Calculated properties

Si$_{2}$GeC (#8) by PBEsol -> near-Fermi-level density of states (DOS, window half-width ≈ 0.4 eV) 0.087 states/eV per atom, maximum zone-centre vibrational frequency of the computational cell 791.8 cm^-1
Li4Co (I4/m) by r²SCAN -> softest optical mode frequency at q = 0 (negative if unstable) 160.4 cm^-1